## bare W(110) slab, reaction [C2H5O]* + MoCl5 → Cl* + [C2H5O]MoCl4 at a full inhibitor layer of ethanol (bound by EtOH → C2H5O* + ½ H2; 6.7 per nm²), 1.48 nm² cell
r²SCAN+rVV10 results
remark: not checked against measurements; a lower path may exist; from a constrained structure, not a true saddle; the adsorbed precursor is ionized, so this holds only at about one per cell
activation energy E_a referenced to the adsorbed state: 1.25 eV

## Zn at the Σ3 (111)[1-10] symmetric tilt grain boundary (coherent twin) in fcc Cu, substituting for Cu, 6.02 solute atoms per nm²
r2SCAN results
remark: the solute's site lies off the boundary plane
nearest-neighbor Zn-Cu distance (shortest): 2.53 Å
net Bader charge of the Zn solute atom: 0.23 e
expansion normal to the boundary relative to the clean boundary: 0.05 Å

## bare (110) face of Mo, one impact of a neutral 15 eV Ar atom, incident along the normal, aimed at a point 0.1 Å from the middle of the widest gap between the top atoms, on a line that passes 1.56 Å from Mo at the top and 1.72 Å from Mo at the top, slab at 0 K, depths below the host's highest atom, negative above it
r²SCAN molecular dynamics results
remark: one trajectory, not a mean
depth of the incident particle at 1.3 fs: -3.94 Å
depth of the incident particle at 8.9 fs: -3.29 Å
depth of the incident particle at 16.6 fs: -2.64 Å
depth of the incident particle at 24.4 fs: -1.99 Å
depth of the incident particle at 32.9 fs: -1.35 Å
depth of the incident particle at 41.6 fs: -0.86 Å

## gas-phase protolysis CoCp(CO)2 + HI → CoI(CO)2 + CpH
CCSD(T)//ωB97X-D3(BJ) results
remark: the same calculation in ωB97M-V missed its lab check on transition metals' reaction enthalpies
enthalpy of reaction at 298 K: 94.4 kJ mol⁻¹

## oxygen vacancy in amorphous indium–zinc oxide (In:Zn atomic ratio 5:1), 174-atom sample no. 5
HISS results
remark: a learned potential made the glass; not checked against measurements; corrected for the glass's own relaxation
long-range E_m from the lowest-energy site in the +2 charge state: 1.39 eV

## bare Ru(0001), C atom (in C6H5S; bonded to H and 2 C, and to Ru of the surface; C-C 1.44 Å, C-surface Ru 2.18 Å; one of 2 alike) of reacted PhSH (split into C6H5S (on Ru) and H (on Ru)), coverage 0.99 per nm²
r²SCAN ΔSCF on r²SCAN+rVV10 geometries results
remark: not checked against measurements; other products may be lower
core-level C 1s binding-energy shift (relative to C bonded to H and 2 C in gaseous PhSH, 1.39 and 1.39 Å from its heavy neighbours, after adding the adsorbate-free surface's work function): -1.13 eV
initial-state part of the C 1s shift (relative to C bonded to H and 2 C in gaseous PhSH, 1.39 and 1.39 Å from its heavy neighbours, after adding the adsorbate-free surface's work function): 1.59 eV
final-state (screening) part of the C 1s shift (relative to C bonded to H and 2 C in gaseous PhSH, 1.39 and 1.39 Å from its heavy neighbours, after adding the adsorbate-free surface's work function): -2.72 eV

## CH2CHCH2O adsorbed on the Co (0001) facet
rev-vdW-DF2 results
d_min(C–Co), adsorbate C to surface Co: 2.02 Å
d_min(O–Co), adsorbate O to surface Co: 1.96 Å
r_max(C–H), adsorbate-internal bonds: 1.13 Å
d_max(C-C) within the adsorbate: 1.52 Å
C-O bond length of the adsorbed species: 1.46 Å

## reaction P2* → 2 P* on Si-terminated C54-TiSi2(111)
harmonic transition-state theory on rev-vdW-DF2 results
remark: this method missed its lab check on barriers
log₁₀ of the forward rate constant k_f (s⁻¹) at 200 °C: 8.3
log₁₀ of the forward rate constant k_f (s⁻¹) at 300 °C: 9.0
log₁₀ of the forward rate constant k_f (s⁻¹) at 400 °C: 9.5
log10 of the reverse rate coefficient in s⁻¹ per surface site at 300 °C, for unit coverages of the reacting species: 7.8

## product complex (PC) for the ligand exchange TaCl5(g) + Al(CH3)3(g) → Ta(CH3)Cl4(g) + Al(CH3)2Cl(g), singlet
ωB97X-D3(BJ) results
entropy change from the isolated reactants at 298 K and 1 bar: -166.7 J/(mol K)
r(Cl–Al) for the extra bond linking the two reactants: 2.30 Å
Mayer bond index of the additional Cl–Al bond joining the two reactants: 0.59
sum of Hirshfeld charges on the atoms of the first reactant: 0.04 e

## Si(100)-(2×1), with one OH and one H on each dimer, and every OH on the same side of the row, C atom (in C9H24HfN3; bonded to 3 H and C; one of 3 alike) of the adsorbed product of the step O-H* + Hf(NEtMe)4 → O-Hf(NEtMe)3* + HNEtMe, coverage 0.85 per nm²
PBEsol ΔSCF on r²SCAN+rVV10 geometries results
remark: not checked against measurements; the product may have lower forms
C 1s BE shift referenced to C attached to 3 H and one C in TEMAHf vapor: -0.78 eV

## gaseous 4-MeOC6H4NH2⁻, doublet, in loosely held pieces, anion of: 4-methoxyaniline
ωB97X-D3(BJ) results
remark: the ion is at best metastable
shortest N–H interatomic distance: 1.015 Å
shortest N–C interatomic distance: 1.455 Å
shortest C-C distance: 1.391 Å
shortest C–H interatomic distance: 1.094 Å
shortest C–O interatomic distance: 1.273 Å

## tausonite (O3SrTi), Y-for-Sr substitution
DD-RSH-CAM results
remark: a further charge may be stable; this method missed its lab check
most positive stable charge state: 1 e
lowest stable charge state q: 0.00 e

## wurtzite GaN alloyed with B at 8.33% of the cation sites, (0001) film at +3% biaxial strain, one quasi-random Ga44B4N48 cell, single domain
PBEsol results
remark: not checked against measurements
piezoelectric tensor element e33: 1.07 C/m2
piezoelectric tensor element e31: -0.11 C/m2
piezoelectric tensor element e15: -0.06 C/m2
e31,f piezoelectric coefficient of a substrate-clamped film: -0.38 C/m2

## model SiOCH: methylated a-SiO2, 2.8 Si-CH3 nm⁻², 1.4 OH nm⁻², bis(ethylcyclopentadienyl)ruthenium adsorbed, 1.45 nm² cell
transition-state theory on optB88-vdW//r²SCAN+rVV10 results
remark: not checked against measurements; one patch of a glass that a learned potential made; the slab may have a lower form
Arrhenius E_des for intact molecular desorption at 250 °C: 0.98 eV
log10 of the molecular desorption rate constant in s⁻¹ at 150 °C: 5.5
log10 of the molecular desorption rate constant in s⁻¹ at 250 °C: 7.8
log10 of the molecular desorption rate constant in s⁻¹ at 350 °C: 9.3
log10 of the molecular desorption rate constant in s⁻¹ at 450 °C: 10.3

## 4H-CSi (P63mc), interstitial Mo
r²SCAN with HSE06 band edges results
remark: a lower state may be missing; a charge may not be stable
most positive stable charge state: 4 e

## the gas-phase protolysis Pt(MeCp)(CH3)3 + HI → Pt(CH3)3I + MeCpH, MeCpH: 1-methylcyclopentadiene
PBE0-D3(BJ)//ωB97X-D3(BJ) results
remark: the same calculation in ωB97M-V missed its lab check on activation energies
activation enthalpy ΔH‡ at 298 K for the singlet pathway from isolated reactants: 40.0 kJ mol⁻¹

## gas-phase atomization of PdCl to Pd + Cl
r²SCAN-D4//ωB97X-D3(BJ) results
remark: not checked against measurements
D_0: 3.23 eV

## α-Al2O3 (R-3c), N on O's site next to a vacancy of O, charge 0, spin 1/2, about C1 symmetry, nucleus: Al with 5 O at 1.84 to 1.94 Å, 3.39 Å from the atom with the most spin
HSE06 results
remark: the isotropic part lacks core polarization
smallest-magnitude principal component of A(²⁷Al): 167 MHz
intermediate-magnitude principal value of the ²⁷Al hyperfine tensor: 167 MHz
largest-magnitude principal value of the ²⁷Al hyperfine tensor: 209 MHz

## Rh(111) (clean surface), Ta atom (bonded to 5 N, and to 2 Rh of the surface) of intact adsorbed Ta(NMe2)5, coverage 1.01 per nm²
RPBE ΔSCF on r²SCAN+rVV10 geometries results
remark: not checked against measurements; at best metastable, as a reacted form is lower; less sure for a transition metal in a compound
core-level Ta 4f7/2 binding-energy shift (relative to Ta bonded to 5 N in gaseous Ta(NMe2)5, after adding the adsorbate-free surface's work function): 0.12 eV

## bilayer of WSSe (S-W-Se from the bottom) on MoSSe (Se-Mo-S from the bottom) in AbA BaB stacking, sites lettered from the bottom, anions in capitals, strained to a common lattice
LDA results
remark: not checked against measurements
E_v vs. top-surface vacuum level: -4.758 eV
E_CBM − E_vac (top side): -3.860 eV

## bare WC(0001), ending in W, inhibitor layer of aniline (bound by aniline → C6H6N* + ½ H2), 0.88 nm² cell
RPBE//r²SCAN+rVV10 results
remark: r2SCAN+rVV10 missed its lab check on layers' densities and losses; another form of the layer is likelier
differential adsorption reaction energy per molecule, 0 → 1.1 molecules/nm² (negative = exothermic): -0.23 eV
differential adsorption reaction energy per molecule, 1.1 → 2.3 molecules/nm² (negative = exothermic): 0.25 eV
differential adsorption reaction energy per molecule, 2.3 → 3.4 molecules/nm² (negative = exothermic): 1.58 eV
differential adsorption reaction energy per molecule, 3.4 → 4.6 molecules/nm² (negative = exothermic): 2.71 eV

## amorphous indium gallium zinc oxide with an atomic ratio of In:Ga:Zn = 1:3:2, Zn atom (bonded to 4 O at 1.87 to 2.13 Å), defect-free, quenched sample 3
r2SCAN results
remark: such values missed their lab check; a learned potential made the glass
C_Q(⁶⁷Zn): 29.1 MHz
electric field gradient asymmetry parameter: 0.79

## bixbyite Y2O3(111) with a bridging hydroxyl coverage of 3.1 OH/nm², reaction OH* + MeSO3H → O3SMe* + H2O (surface group's replacement), 1.94 nm² cell
r²SCAN+rVV10 results
remark: not checked against measurements
E(separated products, best site found) − E(separated reactants): -1.94 eV

## Al5W (P6322), r2SCAN structure
PBEsol results
Sharvin conductance per unit area through the (0001) plane: 0.277 ×10¹⁵ S/m²
Sharvin conductance per unit area through the (10-10) plane: 0.320 ×10¹⁵ S/m²
Sharvin conductance per unit area through the (11-20) plane: 0.326 ×10¹⁵ S/m²
Sharvin conductance per unit area through the (10-11) plane: 0.307 ×10¹⁵ S/m²

## interstitial N2 molecule in amorphous In-Ga-Zn oxide (In:Ga:Zn = 2:1:2), Fermi level at the conduction band minimum, against N2 gas
HSE06 (relaxed in HSE06) results
remark: a learned potential made the glass; not checked against measurements; without dispersion
σ(E_f) across void-adjacent sites for q = 0: 0.50 eV

## aqueous [Ni(C3H4N2)2(H2O)4]²⁺, octahedral, triplet, ligand bound by 2 ring N, protonated at ring N ×2; ligand, in any protonation state: pyrazole
B3LYP-D4/C-PCM with no outer waters results
Ni–N(ring) bond length: 2.055 Å
shortest nickel–water bond length: 2.109 Å
longest Ni–O(H2O) bond: 2.123 Å

## the gas-phase dissociative ionization e⁻ + GeH2(PH3) → GeH(PH3) + H⁺ + 2 e⁻
ωB97M-V//ωB97X-D3(BJ) results
remark: not checked against measurements
thermodynamic energy threshold E_thr at 0 K: 16.37 eV

## aqueous oxidation of the Si-H bond of Si(SiH3)3-H (a cluster model of silicon) by H2O2 with H3O⁺, 3 further explicit waters, etchant at 1 mol/L, its parts already together, one-step oxidation
ωB97M-V/SMD//B3LYP-D4 results
remark: this method missed its lab check; probably too high, as this functional overestimates saddles with a long O-O bond
electronic energy of the transition state relative to the separated reactants (Si-O forms, H-O forms, Si-H breaks, O-O breaks and 2 H transfers): 98.6 kJ/mol

## gaseous YH(OEt)2, name: diethoxohydridoyttrium
binary-encounter-Bethe (BEB) theory on Hartree-Fock orbitals with an ωB97M-V threshold results
remark: not checked against measurements; Hartree-Fock's electronic state may differ from DFT's
electron-impact total ionization cross section (TICS) at 10 eV: 0.268 Å²
electron-impact total ionization cross section (TICS) at 12 eV: 0.929 Å²
electron-impact total ionization cross section (TICS) at 15 eV: 2.65 Å²
electron-impact total ionization cross section (TICS) at 20 eV: 6.48 Å²
electron-impact total ionization cross section (TICS) at 30 eV: 12.1 Å²
electron-impact total ionization cross section (TICS) at 50 eV: 17.0 Å²

## gas-phase reaction Ru(CO)3 → Ru(CO)2 + CO
a collision-limit estimate on r²SCAN-D4//PBE0-D3(BJ) results
remark: not checked against measurements; a ground state's spin is unsure
log10 of an upper bound on the high-pressure rate constant in s⁻¹ at 200 °C: -3.1
log10 of an upper bound on the high-pressure rate constant in s⁻¹ at 300 °C: 0.5
log10 of an upper bound on the high-pressure rate constant in s⁻¹ at 400 °C: 3.0

## β-N4Si3, C–B complex (C_Si–B_Si), in its lowest form at each charge
HSE06 results
remark: the supercell may bias an open shell's anisotropy; not checked against measurements
strain derivative of the defect formation energy, dE_f/dε, for biaxial tension in the (001) plane, q = +1, E_F at the VBM: 49 meV/%
dE_f/dε for uniaxial stress ∥ [100] (ε > 0 in tension, q = +1, E_F = E_VBM, min. over orientations): -35 meV/%
max ∂E_form/∂ε for [100] uniaxial stress, tension positive, maximum taken over orientations, charge state q = +1, ε_F = VBM: 95 meV/%

## Zr adatom on the C49 ZrSi2(021) slab terminated by a layer of Si atoms, ideal cut
PBEsol + transition-state theory with r²SCAN vibrations results
remark: the same calculation in r2SCAN missed its lab check on pure metals' adatoms; a lower path may exist; a lower form of the defect may exist; another, rearranged cut of this plane is lower; this ideal face wouldn't be stable in equilibrium
log10 D_defect (cm²/s) at 300 °C, ⊥ [100]: -17.7
log₁₀ δD (surface mass transport, cm³/s, 100 °C, across [100], stoichiometric): -59.2
log₁₀ δD (surface mass transport, cm³/s, 300 °C, across [100], stoichiometric): -41.7
log₁₀ δD (surface mass transport, cm³/s, 400 °C, across [100], stoichiometric): -36.9